Simulation summary

| Formula | Symmetry | System | Functional | Remark | Result |
|---|---|---|---|---|---|
| rutile GeO2 | P42/mnm, No. 136 | substitutional arsenic on the germanium site (As(Ge)), spin magnetic moments of 1 and 0 μB in charge states 0 and -1, respectively | HSE | one charge is never the lowest (negative U) | configuration coordinate displacement ΔQ for the 0/-1 transition 1.32 amu^½ Å; largest single-atom relaxation between charge states 0 and -1 0.11 Å |
| monoclinic HfO2 | - | barium–fluorine complex (Ba(Hf)–F(O)), oxygen site having 3 hafnium neighbours, mean distance 2.08 Å, excess of spin-up over spin-down worth 1 μB at charge +2 and 0 μB at charge +1 | HISS | - | configuration coordinate displacement ΔQ for the +2/+1 transition 3.78 amu^½ Å; largest single-atom relaxation between charge states +2 and +1 0.21 Å |
| cubic diamond (C) | - | oxygen–vacancy pair (O(C)–V(C)), spin magnetic moments of 2 and 3 μB in charge states 0 and -1, respectively | HISS | the spin is unsure | configuration coordinate displacement ΔQ for the 0/-1 transition 1.67 amu^½ Å; largest single-atom relaxation between charge states 0 and -1 0.31 Å |
| rhombohedral AlLaO3 | - | substitutional iron on the aluminum site (Fe(Al)), spin magnetic moments of 5 and 4 μB in charge states 0 and -1, respectively | HISS | - | configuration coordinate displacement ΔQ for the 0/-1 transition 1.97 amu^½ Å; largest single-atom relaxation between charge states 0 and -1 0.09 Å |
| interstitial O atom in the vicinity of the a-Al2O3/a-InGa3Zn2O8 interface | - | 0.2 Å inside a-InGa3Zn2O8 from interface 1, coordinated by 1 O (q = +2) or by 2 Ga and 2 Zn (q = -2) | HSE | one site in one model; a metastable level; the glass itself may hold the carrier; the defect moves or rebonds away from this site; its depth differs with its charge; this method missed its lab check; includes rebonding | configuration coordinate displacement ΔQ for the 0/-1 transition 21.7 amu^½ Å |
| hexagonal La2O3 | P-3m1 | Co on La's site, net spin 4 μB at charge 0 and 3 μB at charge -1 | DD-r2SCAN | - | configuration coordinate displacement ΔQ for the 0/-1 transition 2.33 amu^½ Å; largest single-atom relaxation between charge states 0 and -1 0.16 Å |
| interstitial C atom close to the interface between SiO2 and 4H-SiC(11-20) | - | defect bonded to 2 O and 1 Si at q = +2 and to 2 O and 1 Si at q = -2, located in amorphous SiO2 2.5 Å from interface 2 | HSE | one site in one model; includes a wider rearrangement of the stack; its rebonding leaves an atom further out short of a bond; this method missed its lab check | configuration coordinate displacement ΔQ for the -1/-2 transition 3.5 amu^½ Å |
| GaInO4Zn | P2/m, No. 10 | aluminum–vacancy complex (Al(Zn)–V(Zn)), no cation disorder, net spin moment per supercell 1 μB in charge state +2 and 0 μB in charge state +1 | r²SCAN | one charge is never the lowest (negative U) | configuration coordinate displacement ΔQ for the +2/+1 transition 3.34 amu^½ Å; largest single-atom relaxation between charge states +2 and +1 0.31 Å |
| wurtzite AlN | P63mc, No. 186 | substitutional osmium on the aluminum site (Os(Al)), spin magnetic moments of 2 and 3 μB in charge states -1 and -2, respectively | HISS | - | configuration coordinate displacement ΔQ for the -1/-2 transition 8.34 amu^½ Å; largest single-atom relaxation between charge states -1 and -2 0.55 Å |
| anatase O2Ti | I41/amd, No. 141 | substitutional nitrogen on the oxygen site (N(O)), M_tot = 0 μ_B at q = +1, M_tot = 1 μ_B at q = 0, metastable state at q = +1 | HSE | one charge is never the lowest (negative U); a lower electronic state was found | configuration coordinate displacement ΔQ for the +1/0 transition 1.75 amu^½ Å; largest single-atom relaxation between charge states +1 and 0 0.17 Å |
| O vacancy near the interface between amorphous Al2O3 and monolayer WSe2, Al2O3 on top | - | a-Al2O3 side, 5.5 Å from interface 2, site with 3 Al nearest neighbors | HSE06+D3(BJ) | one site in one model; one charge is only metastable; includes a wider rearrangement of the stack; an unsure charge correction; a lower structure may be missing; this method missed its lab check; includes rebonding | configuration coordinate displacement ΔQ for the +2/+1 transition 18.3 amu^½ Å |
| HfO4Zr | Pc, No. 7 | tungsten–hydrogen complex (W(Hf)–H(i)), M_tot = 2 μ_B at q = +1, M_tot = 1 μ_B at q = 0, metastable state at q = 0 | DD-r2SCAN | a lower electronic state was found | configuration coordinate displacement ΔQ for the +1/0 transition 3.82 amu^½ Å; largest single-atom relaxation between charge states +1 and 0 0.24 Å |
| 4H-CSi | - | sulfur–vacancy complex (S(C)–V(C)), hk configuration on C sites, total magnetic moment 0 μ_B for q = +2 and 1 μ_B for q = +1 | HSE | - | configuration coordinate displacement ΔQ for the +2/+1 transition 2.84 amu^½ Å; largest single-atom relaxation between charge states +2 and +1 0.40 Å |
| β-N4Si3 | P63/m, No. 176 | magnesium–silicon complex (Mg(Si)–Si(N)), N site with 3 Si ligands, mean bond length 1.74 Å, net spin moment 1 μB when the charge is +2 and 0 μB when it is +1, metastable geometry at charge +1 | DD-r2SCAN | it has rearranged away from the named sites | configuration coordinate displacement ΔQ for the +2/+1 transition 2.35 amu^½ Å; largest single-atom relaxation between charge states +2 and +1 0.23 Å |
| monoclinic ZrO2 | P21/c | Pt on Zr's site, net spin 1 μB at charge -1 and 0 μB at charge -2, in a metastable form at charge -2 | DD-r2SCAN | one charge is never the lowest (negative U) | configuration coordinate displacement ΔQ for the -1/-2 transition 2.79 amu^½ Å; largest single-atom relaxation between charge states -1 and -2 0.40 Å |
| wurtzite GaN | P63mc | Mg on Ga's site next to a vacancy of Ga, net spin 2 μB at charge -2 and 1 μB at charge -3 | DD-r2SCAN | the pair isn't bound at some charges | configuration coordinate displacement ΔQ for the -2/-3 transition 1.74 amu^½ Å; largest single-atom relaxation between charge states -2 and -3 0.12 Å |
| N on O's site near the interface of monoclinic HfO2(001) on amorphous SiO2 | - | 0.5 Å into the monoclinic HfO2 from interface 2, at a site bonded to 2 Hf + 1 Si | HSE | one site in one model; involves a charge at which the stack's own anions bond to each other; this method missed its lab check; includes rebonding | configuration coordinate displacement ΔQ for the +1/0 transition 13.4 amu^½ Å |
| α-Al2O3 | - | substitutional nitrogen on the oxygen site (N(O)), spin magnetic moments of 0 and 1 μB in charge states +3 and +2, respectively | r²SCAN | it has rearranged away from the named sites; one charge would lose its carrier to a band | configuration coordinate displacement ΔQ for the +3/+2 transition 3.35 amu^½ Å; largest single-atom relaxation between charge states +3 and +2 0.53 Å |
| an O dangling bond (backed by one Si) near the interface of amorphous SiO2 on monolayer MoS2 | - | 0.5 Å into the amorphous SiO2 from interface 1 | HSE06+D3(BJ) | one site in one model; a metastable level; includes a wider rearrangement of the stack; not converged with the cell's size; this method missed its lab check | configuration coordinate displacement ΔQ for the +1/0 transition 3.5 amu^½ Å |
| diamond cubic Si | Fd-3m | Pt on Si's site next to interstitial F, net spin 0 μB at charge +1 and 1 μB at charge 0, in a metastable form at charge 0 | HSE | it has rearranged away from the named sites | configuration coordinate displacement ΔQ for the +1/0 transition 1.78 amu^½ Å; largest single-atom relaxation between charge states +1 and 0 0.10 Å |
| β-Ga2O3 | - | substitutional zinc on the gallium site (Zn(Ga)), Ga site with 4 O ligands, mean bond length 1.84 Å, net spin moment 2 μB when the charge is +1 and 1 μB when it is 0, metastable geometry at charge 0 | DD-r2SCAN | - | configuration coordinate displacement ΔQ for the +1/0 transition 2.69 amu^½ Å; largest single-atom relaxation between charge states +1 and 0 0.20 Å |
| 3C-GaP | - | hydrogen interstitial (H(i)), M_tot = 0 μ_B at q = +1, M_tot = 1 μ_B at q = 0, metastable state at q = 0 | HISS | one charge is never the lowest (negative U) | configuration coordinate displacement ΔQ for the +1/0 transition 2.26 amu^½ Å; largest single-atom relaxation between charge states +1 and 0 0.21 Å |
| Ga on Al's site near the interface of Al2O3 on GaN(0001) | - | 4.8 Å into the amorphous Al2O3 from interface 1, the Ga face, (0001), of GaN against Al2O3, at a site bonded to 4 O | HSE | one site in one model; one charge is only metastable; the glass itself may hold the carrier; this method missed its lab check; includes rebonding | configuration coordinate displacement ΔQ for the 0/-2 transition 14.2 amu^½ Å |
| zinc-blende AlAs | F-43m, No. 216 | substitutional vanadium on the aluminum site, spin magnetic moments of 2 and 3 μB in charge states 0 and -1, respectively | r²SCAN | - | configuration coordinate displacement ΔQ for the 0/-1 transition 2.18 amu^½ Å; largest single-atom relaxation between charge states 0 and -1 0.17 Å |
| near-interfacial S-vacancy defect in a stack of hexagonal BN on single-layer MoS2 | - | monolayer MoS2 side of interface 2, 1.5 Å in, site with 3 Mo neighbours | HSE06+D3(BJ) | one site in one model; includes a wider rearrangement of the stack; not converged with the cell's size; this method missed its lab check | configuration coordinate displacement ΔQ for the +1/0 transition 1.6 amu^½ Å |
| interstitial H near the Al2O3/As-terminated GaAs(001) interface | - | 7.3 Å into the GaAs from interface 2, the lower As-terminated (001) face of GaAs against Al2O3, bonded to 1 As + 1 Ga at charge +1, bonded to 1 Ga at charge -1 | HSE | one site in one model; its depth differs with its charge; this method missed its lab check; includes rebonding | configuration coordinate displacement ΔQ for the +1/-1 transition 10.5 amu^½ Å |
| V_N defect in the interface region of Si3N4 on Si(111) | - | a-Si3N4 side, 0.8 Å from interface 1, site with 3 Si nearest neighbors | HSE | one site in one model; one charge is only metastable; this method missed its lab check; includes rebonding | configuration coordinate displacement ΔQ for the +1/-1 transition 7.1 amu^½ Å |
| O-vacancy defect near the interface between SiO2 and GaN(1-100) | - | a-SiO2 side, 3.9 Å from interface 1, site with 2 Si nearest neighbors | HSE | one site in one model; a metastable level; this method missed its lab check; includes rebonding | configuration coordinate displacement ΔQ for the +2/+1 transition 9.6 amu^½ Å |
| zinc-blende AsGa | - | tellurium–vacancy complex (Te(As)–V(As)), spin magnetic moments of 0 and 1 μB in charge states +2 and +1, respectively | r²SCAN | one charge is never the lowest (negative U) | configuration coordinate displacement ΔQ for the +2/+1 transition 6.08 amu^½ Å; largest single-atom relaxation between charge states +2 and +1 0.63 Å |
| α-quartz O2Si | - | phosphorus–tin complex (P(Si)–Sn(Si)), M_tot = 1 μ_B at q = 0, M_tot = 0 μ_B at q = -1, metastable state at q = 0 | HISS | - | configuration coordinate displacement ΔQ for the 0/-1 transition 7.32 amu^½ Å; largest single-atom relaxation between charge states 0 and -1 0.94 Å |
| interstitial O atom in the vicinity of the a-HfO2/a-InGaZn4O7 interface | - | 1.0 Å inside a-InGaZn4O7 from interface 2, coordinated by 2 O (q = +2) or by 2 Hf and 1 Zn (q = -2) | HSE | one site in one model; a metastable level; this method missed its lab check; includes rebonding | configuration coordinate displacement ΔQ for the +2/+1 transition 14.0 amu^½ Å |
| cubic O3Y2 | - | substitutional zinc on the yttrium site (Zn(Y)), yttrium site having 6 oxygen neighbours, mean distance 2.28 Å, excess of spin-up over spin-down worth 1 μB at charge -2 and 0 μB at charge -3 | HSE | it has rearranged away from the named sites; one charge is never the lowest (negative U) | configuration coordinate displacement ΔQ for the -2/-3 transition 3.55 amu^½ Å; largest single-atom relaxation between charge states -2 and -3 0.54 Å |